DFT results

wurtzite Al0.75Sc0.25N alloyed with Lu at 12.5% of the cation sites (relaxed lattice parameters and positions (zero stress), one Al30Sc12Lu6N48 SQS, no configurational averaging) was studied in r²SCAN+rVV10, where its effective coordination number of Al equals 4.0, its mean bond distance of Al to its bonded neighbours equals 1.910 Å, its effective coordination number of Lu equals 4.1, its mean bond distance of Lu to its bonded neighbours equals 2.162 Å, its effective coordination number of Sc equals 4.0 and its mean bond distance of Sc to its bonded neighbours equals 2.088 Å.
the reaction Rh(PF3)(g) + e⁻ → Rh⁺(g) + PF3(g) + 2e⁻ was studied in ωB97M-V//ωB97X-D3(BJ) (remark: not checked against measurements; an atom's spin-orbit lowering may be too small), where its reaction threshold energy from thermochemistry at 0 K equals 9.38 eV.
Randomly distributed substitutional Cl on N sites in ditungsten nitride in I41/amd, tetragonal (12.0 defects per 100 lattice sites, i.e. 36% of the N sublattice) was studied in GGA-PBEsol (remark: the lattice partly rebuilt itself on relaxing; a cell changed shape, which a film might not allow; not fully relaxed), where its density of states at the Fermi level equals 0.49 states/(eV atom).
The reaction Al* + 3 F* + 3 CH4(g) → Al vacancy + Al(CH3)3(g) + 3 HF(g) at a top Al atom (originally bonded to 3 O and 3 F) on fluorinated α-Al2O3(0001), with 15.3 F per nm² (1.37 nm² cell) was studied in ωB97M-V//r²SCAN+rVV10 (remark: r2SCAN+rVV10 missed its lab check on which materials etch), where its overall reaction energy per removed atom equals 10.45 eV.
Within r²SCAN, an extra W atom in amorphous Ti47N33O20 (relaxed from the largest voids, mean over sites) (remark: a learned potential made the glass) is found to have a net Bader charge on W in the relaxed resting position of 0.84 e, an atoms-in-molecules (AIM) volume of W at its stable site of 16.1 Å^3, a magnetic moment of W at rest of 0.0 μB and a shortest W–X distance (X = any atom), relaxed geometry of 2.05 Å.
the reaction PtCl2(CO)2(g) + Si2H6(g) → PtSi(s) + SiCl2(g) + 2 CO(g) + 3 H2(g) was studied in CCSD(T) with measured sublimation enthalpies and rev-vdW-DF2's formation energy of the solid, where its ΔrH(298 K) equals -1.58 eV.
A Zn atom (neighbours O at 1.92, 1.96 and 1.97 Å; H at 1.72 Å; nearest metal In at 3.05 Å; 1.72 Å from the defect) at interstitial H (charge -1; as H on metal; nearest metals Zn at 1.7 Å, In at 1.8 Å, Zn at 3.0 Å, In at 3.2 Å and In at 3.3 Å) in amorphous In-Zn mixed oxide with a molar In-to-Zn ratio of 2:1 was studied in LAK ΔSCF on r²SCAN geometries (remark: not checked against measurements; a learned potential made the glass; usually not the lowest form at this charge; without the cell's charged background, about 0.2 eV higher per unit of positive charge), where its core-electron binding energy shift ΔCEBE of Zn 2p from the Zn mean in the defect-free film equals 0.15 eV.
Within r²SCAN-D4/SMD//B3LYP-D4, the aqueous oxidation of the Si-H bond of Si(OSiH3)(SiH3)2-H (a cluster model of silicon's native oxide) by HO2⁻ (3 extra explicit H2O, [etchant] = 1 M, multistep oxidation pathway) (remark: this method missed its lab check; no saddle was found, so a constrained structure stands in for it) is found to have a Gibbs free energy of the first transition state (Si-O bond formation) relative to the separated reactants at 25 °C of 22.7 kJ/mol.
Cl on Ni's site in Ni2Si in Pnma (the 4c Ni site whose nearest neighbor is Si at 2.32 Å) was studied in r²SCAN + defect scattering theory (remark: not checked against measurements), where its direction-averaged residual resistivity per atomic percent in the dilute limit equals 33.8 μΩ cm per at.%, its specific residual resistivity along the a axis (dilute limit) equals 30.6 μΩ cm per at.%, its Δρ0,b/c in the dilute limit equals 31.2 μΩ cm per at.% and its dilute-limit defect resistivity per at.% for current along c equals 39.5 μΩ cm per at.%.
Ta(C2H5)Br4 surface species on an Al3Ta(110) slab with aluminum termination was studied in RPBE//rev-vdW-DF2 (remark: the same calculation in rev-vdW-DF2 missed its lab check), where its formation energy referenced to solid Ta and gas-phase HBr, CH4 and H2 equals -1.80 eV.
Si on Y's site next to a vacancy of Y in cubic Y2O3 in Ia-3 (charge -2, C1 symmetry, local vibrational mode: the 3rd highest of 4, mainly a stretch of O-Si) was studied in r²SCAN, where its proportion of the vibrational mode's kinetic energy carried by an O neighbour 1.69 Å away from the Si of the defect (greater share of 2 such neighbours) equals 0.52, its fractional contribution of the defect's silicon atom to the kinetic energy of the mode equals 0.34, its fraction of the mode's kinetic energy on an O atom 1.69 Å from the defect's Si (smaller fraction of 2 such atoms) equals 0.03, its modal KE fraction (O neighbour, 1.64 Å from defect Si) equals 0.03 and its displacement angle θ relative to ⟨110⟩ (defect Si) equals 21 degrees.
polar orthorhombic (Pca21) HfO2 with Sm on 6.25% of the cation sites and compensating vacancies on 1.56% of the O sites (stress-free, one quasi-random Hf30Sm2O63 cell, single domain, axis 1 the long one and 3 along the polarization as counted from fluorite) was studied in GGA-PBEsol (remark: not checked against measurements), where its piezoelectric coefficient d33 equals -2.4 pm/V, its piezoelectric coefficient d31 equals -2.3 pm/V, its piezoelectric coefficient d32 equals -2.1 pm/V, its piezoelectric coefficient d15 equals -2.8 pm/V, its piezoelectric coefficient d24 equals 7.6 pm/V and its d33,f (clamped film, along c) equals -3.79 pm/V.
Si interstitial in a-Ti47N33O20 (geometry-optimized from the largest cavities, site average) was studied in RPBE on r²SCAN geometries (remark: the same calculation in r2SCAN missed its lab check; a learned potential made the glass; single hops understate the barrier to diffusion), where its lowest single-hop migration barrier equals 1.12 eV and its E_sol at the saddle point of the easiest hop, referenced to bulk Si equals 2.47 eV.
Within r²SCAN, a Ni dopant on a Sn site in rutile tin dioxide (neutral charge state) is found to have a Ni displacement from the ideal lattice site of 0.00 Å.
Within ωB97X-D3(BJ), gaseous GaS (name: gallium monosulfide) is found to have an energy of zero-point vibrations of 0.029 eV and a harm. freq. of 465 cm⁻¹.
Within CCSD(T)//ωB97X-D3(BJ), the gas-phase dissociative electron attachment e⁻ + MoI3 → MoI2⁻ + I (remark: not checked against measurements) is found to have a reaction threshold energy from thermochemistry at 0 K of -0.36 eV.
Within r²SCAN-D4//ωB97X-D3(BJ), the product complex of the gas-phase protolysis Rh(C2H4)2(acac) + HCl → Rh(C2H4)2Cl + Hacac (singlet; Hacac: acetylacetone (enol), acac: acetylacetonate) (remark: not checked against measurements) is found to have an enthalpy change from the free reactants at 298 K of -41.9 kJ/mol.
substitutional Sn at the Co site 0.7 Å below the Si-terminated CoSi2(111) surface (Sn does not stay on-site when relaxed) was studied in BEEF-vdW on rescaled rev-vdW-DF2 geometries (remark: the same calculation in rev-vdW-DF2 missed its lab check on pure metals; the thin clean slab is slightly more stable with its upper planes slid), where its substitution energy (Sn taken from solid α-Sn, Co returned to ferromagnetic solid Co) equals 1.16 eV.
the gas-phase dissociation TeCl(OMe)⁺ → Te(OMe) + Cl⁺ was studied in ωB97M-V//ωB97X-D3(BJ) (remark: not checked against measurements), where its ΔE_diss(0 K) equals 7.36 eV.
a shorted capacitor of tetragonal (P4mm) KNbO3 (001) between Au(001) electrodes (17 cation planes thick, ending in NbO2, fcc Au strained to fit the film, abrupt single-domain model, at the interface that the polarization points away from) was studied in r²SCAN+rVV10 (remark: not checked against measurements), where its height of the first electrode layer above the film's outermost cations equals 2.94 Å, its rumpling of the electrode's first atomic plane equals 0.07 Å, its Q_Bader/A of the electrode's nearer half equals -0.57 e/nm², its mean O Bader charge (outermost O sites of the film) equals -1.21 e and its maximum vertical offset Δz of the film's O from its outermost cations (positive toward the electrode) equals 0.15 Å.
Within r²SCAN+rVV10, a 2-atom Au cluster on monolayer WSe2 (unreacted with the surface) (remark: this method missed its lab check) is found to have an energy of the heaped or upright form less the flat-lying form of -0.35 eV.
Within r²SCAN+rVV10, one H2 molecule in a-SiO2 (at rest in the lowest-energy site of one cell, centered 3.22 Å from the nearest atom of the pristine glass, shortest contact H–O 2.97 Å) (remark: a learned potential made the glass) is found to have a highest harmonic frequency of the guest (host atoms fixed) of 4360 cm⁻¹, a 2nd largest harmonic wavenumber of the guest species with the host immobilized of 200 cm⁻¹ and a harmonic vibrational frequency of the guest's 3rd highest mode with the glass atoms frozen of 140 cm⁻¹.
An O atom (of a hydroxyl; neighbours Zn at 1.98 Å (which has 5 O), Zn at 2.05 Å (4 O), In at 2.33 Å (6 O); H at 1.002 Å; 1.0 Å from the defect) at interstitial H (charge +1; as a hydroxyl; nearest metals Zn at 2.2 Å, Zn at 2.4 Å, Zn at 2.5 Å, Ga at 2.5 Å and In at 2.7 Å) in amorphous oxide with a metal composition of In:Ga:Zn = 1:1:2 was studied in HSE06 on r²SCAN geometries (remark: such values missed their lab check; a learned potential made the glass), where its ¹⁷O C_Q equals -3.85 MHz and its quadrupole asymmetry parameter η equals 0.11.
CH3CH2CH3 adsorbed on Ir(111) was studied in rev-vdW-DF2, where its change in zero-point energy upon adsorption equals -0.03 eV, its q_Bader(ads) equals 0.05 e, its ΔΦ (after minus before adsorption) at one adsorbate per 1.03 nm² equals -0.51 eV and its largest harmonic frequency of the adsorbed species equals 2994 cm⁻¹.